Computed values

compound & symmetry & system & functional & remark & result \\
\hline
HgSe$_4$Sn$_2$Zn & C2/m & - & DFT-LDA & - & lowest optical phonon frequency at Γ (imaginary shown as negative) 49.54 cm-1 \\
Fe$_2$MnMo$_3$Nb$_3$W$_3$ & Imm2 & - & HSE & doubtful & mixing enthalpy with respect to F-43m NbWMoMn and F-43m NbWMoFe -45.15 meV/atom \\
C$_6$NbTa$_3$V$_2$ & P4mm & - & WC & - & average DOS within approximately ±0.4 eV of the Fermi level 0.457 states/eV per atom \\
Al$_9$IrMo$_2$ & P312 & - & r²SCAN & - & phonon-induced electrical resistivity parallel to the basal plane at 300 K 45.68 μΩ-cm; c-axis electron-phonon resistivity at 300 K 58.06 μΩ-cm; electron-phonon coupling parameter 0.324; electron mean free path (EMFP) at 300 K 6.649 nm \\
TiSi2C3 & P3m1 & at 5 GPa & GW (G0W0 from PBEsol) & - & calculated band-gap energy 1.73 eV \\
AsCsZn & P-6m2 & at the lattice parameters of CsZnP & rMGGAC & - & calculated E$_g$^dir 1.482 eV \\
CsNbRb$_2$Se$_3$Te & Cm & - & r2SCAN+D3(BJ) & - & formation enthalpy -1.24 eV atom⁻¹ \\
iridium & - & under biaxial strain of -0.8% in the (111) plane & PET-OMAD-S (machine-learned potential) & - & E$_{strain}$ 5.278 meV/atom; average of the two in-plane principal stresses (tension taken as positive) -7.541 GPa \\